Computed values

lanthanum- and germanium-doped Pca2_1 HfO2 with the two dopants on 12.5% and 6.25% of the cation sites respectively and 3.12% of the O sites vacant for charge compensation, zero pressure, one Hf26La4Ge2O62 SQS | r2SCAN+rVV10 (remark: the polar phase is strongly distorted) | La effective coordination number: 6.6 | average first-shell bond length of La: 2.410 Å | Hf effective coordination number: 6.2 | average first-shell bond length of Hf: 2.112 Å | Ge effective coordination number: 4.7 | average first-shell bond length of Ge: 1.853 Å
pristine W(110), reaction Hf(MeCp)2Me(OMe) → Hf(MeCp)2(OMe)* + Me* (Hf(MeCp)2Me(OMe) = methoxo(methyl)bis(methylcyclopentadienyl)hafnium) at a full inhibitor layer of butanal (bound by butanal → C4H7O* + ½ H2; 4.0 per nm²), lateral cell area 1.48 nm², under 10 Pa of gas | transition-state theory on rev-vdW-DF2//r2SCAN+rVV10 (remark: not checked against measurements; an unconfirmed saddle; with estimated vibrations) | lg(k/s⁻¹) for the reaction starting from the adsorbed state, 250 °C: -15.7
(001) slab in vacuum with 3 cation layers cleaved from bulk θ-Al2O3 (space group C2/m), bare slab, Miller indices for a 11.8 × 2.9 × 5.6 Å cell | r2SCAN+rVV10 (remark: not checked against measurements; the k-mesh can miss a band edge) | electron affinity (EA) from the bulk conduction band minimum, higher-vacuum-level face: 2.80 eV | electron affinity E_vac − EC (bulk EC, lower of the two faces' vacuum levels): 2.16 eV
one added water molecule (whole or as two hydroxyls) in amorphous In-Ga-Zn oxide (In:Ga:Zn = 2:1:3), at a site beside a void where it rests at charge 0 as two hydroxyls, with O bonded to Zn at 2.16 Å, In at 2.19 Å, Zn at 2.29 Å, and O bonded to Zn at 2.02 Å, Zn at 2.16 Å, In at 2.16 Å, Fermi level at the conduction band minimum, against water vapour | hybrid DFT (HSE06) (remark: a learned potential made the glass; not checked against measurements, and a related check on crystals missed; without dispersion; one site in one model) | formation energy of the defect in the 0 charge state: -1.54 eV
gaseous Mo(CO)5(PF3)⁺, doublet, cation of: pentacarbonyl(trifluorophosphine)molybdenum | ωB97X-D3(BJ) | zero-point energy: 1.404 eV
hexagonal zinc(II) oxide in P6_3mc, Al_Zn at the (10-10) IDB* inversion domain boundary, charge state +1 | PBEsol on r2SCAN geometries (remark: not checked against measurements) | segregation energy at the site closest to the fault plane (negative = bound): 0.033 eV | minimum segregation energy among sites near the fault, negative if attractive: -0.109 eV
gas-phase dissociative ionization e⁻ + Ga(O)Me → GaMe + O⁺ + 2 e⁻ | PBE0-D3(BJ)//ωB97X-D3(BJ) (remark: not checked against measurements) | thermodynamic threshold energy at 0 K: 18.09 eV
wurtzite Al0.83Sc0.17N alloyed with Y at 2.08% of the cation sites, no applied stress, one SQS realization with cell contents Al39Sc8YN48, uniformly poled (one domain) | DFT (PBEsol) (remark: the same calculation in r2SCAN+rVV10 missed its lab check) | piezoelectric modulus d33: 12.9 pm/V | piezoelectric modulus d31: -5.0 pm/V | piezoelectric modulus d15: -3.4 pm/V | piezoelectric strain coefficient d33,f of a laterally clamped film, along c: 8.01 pm/V
Pca2_1 Hf0.5Zr0.5O2 (001) slab in vacuum (8 cation layers), polarized along c, alternating planes of hafnium and zirconium, F⁻ attached to the positive face and fluorine substituted for oxygen on the negative face, 1 of each per 26 Å² | LDA on r2SCAN+rVV10 geometries (remark: not checked against measurements; rough, as the bare film leaves this phase) | formation energy per surface charge pair from the bare film and HF, with H2O as byproduct (negative values are favorable): -2.775 eV
amorphous oxide of In and Zn in the atomic ratio 2:1, In atom (bonded to 4 O at 2.03 to 2.18 Å), quenched, defect-free, sample ID 1 | LAK on r2SCAN geometries (remark: such values missed their lab check, which had only other elements; a learned potential made the glass) | quadrupole coupling constant C_Q of ¹¹⁵In: -281 MHz
gaseous Re(O)Me⁻, quartet, anion of: methyloxorhenium | PBE0-D3(BJ)//ωB97X-D3(BJ) (remark: a ground state's spin is unsure) | electronic energy difference E(doublet) − E(quartet): 0.03 eV
gaseous WOF4⁺, doublet, cation of: tetrafluorooxotungsten | ωB97X-D3(BJ) | zero-point energy: 0.340 eV | lowest vibrational frequency in the harmonic approximation: 112 1/cm | max. harmonic vib. freq.: 834 1/cm